DFT results

With HSE06, we obtain for MnTiF6 (space group P-1) (remark: doubtful) a hole mass (harmonic mean over directions) of 1.498 m_e.
Calculations on monoclinic Ba₄AlInSn₂Bi₂ (space group No. 6) with WC (remark: doubtful: it includes the strain energy of another functional's geometry) yield a formation energy of -0.67 eV per atom.
With PET-OMat-S (machine-learned potential), we obtain for monoclinic Ti₃Rh₆MnFe₂ (space group No. 12) (remark: not the ground state) a lowest optical phonon at the zone centre (negative if imaginary) of 21.12 cm⁻¹.
With evGW@r²SCAN, we obtain for monoclinic Ga₃B₂As₄Sb (space group No. 8) a theoretical band gap of 1.31 eV.